First-principles data

[DFT-PBEsol] Cu2CdSiS3Te (Cm, monoclinic), Bi-for-S substitution (Bi_S) (site 1 of 2), 1 out of 12 (remark: doubtful): substitution energy = 2.52 eV
[rev-vdW-DF2] Hf4NiSn (P4/mcc, tetragonal), Bi-for-Sn substitution (Bi_Sn), 1 out of 4 (remark: doubtful: it includes the strain energy of another functional's geometry): substitution energy = 0.73 eV
[DFT-r2SCAN] SrRhPF (P4/nmm, tetragonal), Sb-for-P substitution (Sb_P), 1 out of 8: substitution energy = 0.92 eV
[PET-OMat-S (machine-learned potential)] AuCu2Sn3 (P-3m1, trigonal), Ge-for-Sn substitution (Ge_Sn) (site 2 of 3), 1 out of 18: substitution energy = 0.39 eV
[DFT-PBEsol] TaO2F (Imma, orthorhombic), Hf-for-Ta substitution (Hf_Ta), 1 out of 8: substitution energy = 0.81 eV
[DFT-PBEsol] Hf3Ta2Ge3 (P63/mcm, hexagonal), Pb-for-Ge substitution (Pb_Ge), 1 out of 12 (remark: doubtful: two programs disagree under PBEsol): substitution energy = 2.37 eV
[AM05] cubic double perovskite Sr2AlNbO6, Pd-for-Nb substitution (Pd_Nb), 1 out of 4 (remark: doubtful: it includes the strain energy of another functional's geometry): substitution energy = 10.05 eV
[SevenNet-l3i5 (machine-learned potential)] NbRh2Cu (P4/mmm, tetragonal), Ni-for-Cu substitution (Ni_Cu), 1 out of 8: substitution energy = -0.40 eV
[vdW-DF-C09] BaIr2BP (I4mm, tetragonal), C-for-B substitution (C_B), 1 out of 5 (remark: doubtful: it includes the strain energy of another functional's geometry): substitution energy = 1.91 eV
[DFT (LDA)] tetragonal FeSi2, Os-for-Fe substitution (Os_Fe), 1 out of 8: substitution energy = 1.17 eV
[DFT-PBEsol] Ba2ZrCrO6 (Fm-3m, cubic), Nb-for-Cr substitution (Nb_Cr), 1 out of 4: substitution energy = -3.65 eV
[DFT-PBEsol] TaPd2 (Immm), Cd substituting for Ta, 1 in 9: substitution energy = 1.11 eV